At the r²SCAN level, TiHfIn (space group P4/nmm) shows a density of states within about 0.2 eV of the Fermi level of 0.925 states/eV per atom.